Calculated properties

PBEsol gives Nb3CN2 [I4/mmm] a cell volume per atom of 11 A^3/atom.